Computed values

When trigonal magnesium bismuthide is calculated with HSE06 with spin-orbit coupling, the E_g (HSE06+SOC) is 0.00 eV and the E_inv (HSE06, negative for inverted bands) is -0.17 eV.
When TlSe (space group R-3m) is calculated with HSE06 with spin-orbit coupling, the E_g (HSE06+SOC) is 0.14 eV, the E_inv (HSE06, negative for inverted bands) is -0.62 eV and the topological energy gap from the HSE06 hybrid functional is 0.14 eV.
When cubic lutetium platinum phosphide (LuPtP) (space group F-43m, cubic) is calculated with HSE06 with spin-orbit coupling, the E_g (HSE06+SOC) is 0.30 eV and the E_inv (HSE06, negative for inverted bands) is -0.94 eV.
When trigonal intermetallic SrSn₂ (space group P-3m1, trigonal) is calculated with HSE06 with spin-orbit coupling, the E_g (HSE06+SOC) is 0.00 eV, the E_inv (HSE06, negative for inverted bands) is -1.22 eV and the topological energy gap from the HSE06 hybrid functional is 0.00 eV.
When BiInS2 (space group P63/mmc) is calculated with HSE06 with spin-orbit coupling, the E_g (HSE06+SOC) is 0.09 eV, the E_inv (HSE06, negative for inverted bands) is -4.86 eV and the topological energy gap from the HSE06 hybrid functional is 0.00 eV.
When hexagonal lead mercury oxide (PbHgO₃) (space group P6₃/mmc, hexagonal) is calculated with HSE06 with spin-orbit coupling, the E_g (HSE06+SOC) is 0.06 eV and the E_inv (HSE06, negative for inverted bands) is 0.06 eV.
When BiInSe2 (space group R-3m) is calculated with HSE06 with spin-orbit coupling, the E_g (HSE06+SOC) is 0.13 eV, the E_inv (HSE06, negative for inverted bands) is 0.64 eV and the topological energy gap from the HSE06 hybrid functional is 0.00 eV.
We ran HSE06 with spin-orbit coupling on orthorhombic hafnium selenide (HfSe₅) (space group Pmmn, orthorhombic) and found that its E_g (HSE06+SOC) is 0.14 eV and its topological energy gap from the HSE06 hybrid functional is 0.14 eV.
When SbTe (space group P-3m1) is calculated with HSE06 with spin-orbit coupling, the E_g (HSE06+SOC) is 0.00 eV, the E_inv (HSE06, negative for inverted bands) is -0.35 eV and the topological energy gap from the HSE06 hybrid functional is 0.00 eV.
When orthorhombic zinc germanium arsenide (space group Pbam, orthorhombic) is calculated with HSE06 with spin-orbit coupling, the E_g (HSE06+SOC) is 0.29 eV and the E_inv (HSE06, negative for inverted bands) is 0.29 eV.
We ran HSE06 with spin-orbit coupling on MgSnGe2Se4 (space group P-4m2) and found that its E_g (HSE06+SOC) is 0.00 eV and its topological energy gap from the HSE06 hybrid functional is 0.00 eV.
We ran HSE06 with spin-orbit coupling on rhombohedral thallium bismuth selenide (space group R-3m, rhombohedral) and found that its E_g (HSE06+SOC) is 0.14 eV, its E_inv (HSE06, negative for inverted bands) is -0.14 eV and its topological energy gap from the HSE06 hybrid functional is 0.14 eV.
When hexagonal lead polonide (space group P6₃/mmc, hexagonal) is calculated with HSE06 with spin-orbit coupling, the E_g (HSE06+SOC) is 0.00 eV, the E_inv (HSE06, negative for inverted bands) is -1.06 eV and the topological energy gap from the HSE06 hybrid functional is 0.00 eV.
We ran HSE06 with spin-orbit coupling on trigonal GeSbSe (space group P-3m1, trigonal) and found that its E_g (HSE06+SOC) is 0.00 eV, its E_inv (HSE06, negative for inverted bands) is -0.96 eV and its topological energy gap from the HSE06 hybrid functional is 0.00 eV.
We ran HSE06 with spin-orbit coupling on rhombohedral lead bismuth telluride (PbBi₂Te₄) (space group R-3m, rhombohedral) and found that its E_g (HSE06+SOC) is 0.18 eV, its E_inv (HSE06, negative for inverted bands) is -0.48 eV and its topological energy gap from the HSE06 hybrid functional is 0.18 eV.
We ran HSE06 with spin-orbit coupling on rhombohedral intermetallic SrPb₃ (space group R-3m, rhombohedral) and found that its E_g (HSE06+SOC) is 0.00 eV, its E_inv (HSE06, negative for inverted bands) is -0.77 eV and its topological energy gap from the HSE06 hybrid functional is 0.00 eV.
When Lu2PtC (space group R-3m) is calculated with HSE06 with spin-orbit coupling, the E_g (HSE06+SOC) is 0.19 eV, the E_inv (HSE06, negative for inverted bands) is -0.75 eV and the topological energy gap from the HSE06 hybrid functional is 0.19 eV.
We ran HSE06 with spin-orbit coupling on trigonal mercuric telluride (space group P-3m1, trigonal) and found that its E_g (HSE06+SOC) is 0.00 eV, its E_inv (HSE06, negative for inverted bands) is 0.06 eV and its topological energy gap from the HSE06 hybrid functional is 0.00 eV.
When LaSbTe (space group P21/m) is calculated with HSE06 with spin-orbit coupling, the E_g (HSE06+SOC) is 0.00 eV and the topological energy gap from the HSE06 hybrid functional is 0.00 eV.
We ran HSE06 with spin-orbit coupling on monoclinic Sb₂Te (space group P2₁/m, monoclinic) and found that its E_g (HSE06+SOC) is 0.00 eV and its topological energy gap from the HSE06 hybrid functional is 0.00 eV.
When rhombohedral thallium lead bismuth selenide (TlPb₂BiSe₄) (space group R-3m, rhombohedral) is calculated with HSE06 with spin-orbit coupling, the E_g (HSE06+SOC) is 0.15 eV and the topological energy gap from the HSE06 hybrid functional is 0.15 eV.
We ran HSE06 with spin-orbit coupling on SnSb2Te4 (space group R-3m) and found that its E_g (HSE06+SOC) is 0.12 eV, its E_inv (HSE06, negative for inverted bands) is -0.12 eV and its topological energy gap from the HSE06 hybrid functional is 0.12 eV.
We ran HSE06 with spin-orbit coupling on HfTe4 (space group P21/m) and found that its E_g (HSE06+SOC) is 0.32 eV, its E_inv (HSE06, negative for inverted bands) is 0.40 eV and its topological energy gap from the HSE06 hybrid functional is 0.00 eV.
When zinc-blende indium(III) arsenide is calculated with HSE06 with spin-orbit coupling, the E_g (HSE06+SOC) is 0.48 eV and the E_inv (HSE06, negative for inverted bands) is 0.48 eV.
When KTl2Pt2Ir3Te10 (space group C2/m) is calculated with HSE06 with spin-orbit coupling, the E_g (HSE06+SOC) is 0.12 eV and the E_inv (HSE06, negative for inverted bands) is 0.51 eV.
We ran HSE06 with spin-orbit coupling on orthorhombic intermetallic BaPb₂ (space group Pnma, orthorhombic) and found that its E_g (HSE06+SOC) is 0.20 eV, its E_inv (HSE06, negative for inverted bands) is 0.70 eV and its topological energy gap from the HSE06 hybrid functional is 0.00 eV.
We ran HSE06 with spin-orbit coupling on rhombohedral antimony monofluoride (space group R-3m, rhombohedral) and found that its E_g (HSE06+SOC) is 0.04 eV and its topological energy gap from the HSE06 hybrid functional is 0.04 eV.
We ran HSE06 with spin-orbit coupling on cubic zinc platinum oxide (ZnPt₃O₄) (space group P-43n, cubic) and found that its E_g (HSE06+SOC) is 0.11 eV, its E_inv (HSE06, negative for inverted bands) is 0.22 eV and its topological energy gap from the HSE06 hybrid functional is 0.00 eV.
When RuPtSb6 (space group C2/m) is calculated with HSE06 with spin-orbit coupling, the E_g (HSE06+SOC) is 0.11 eV, the E_inv (HSE06, negative for inverted bands) is 0.11 eV and the topological energy gap from the HSE06 hybrid functional is 0.00 eV.
When tetragonal ordered Cd₀.₅Zn₀.₅In₂SnAs₄ (space group P-42m, tetragonal) is calculated with HSE06 with spin-orbit coupling, the E_g (HSE06+SOC) is 0.17 eV and the E_inv (HSE06, negative for inverted bands) is 0.17 eV.
When rhombohedral molybdenum platinum antimonide (MoPt₃Sb₁₂) (space group R-3, rhombohedral) is calculated with HSE06 with spin-orbit coupling, the E_g (HSE06+SOC) is 0.00 eV, the E_inv (HSE06, negative for inverted bands) is -0.24 eV and the topological energy gap from the HSE06 hybrid functional is 0.00 eV.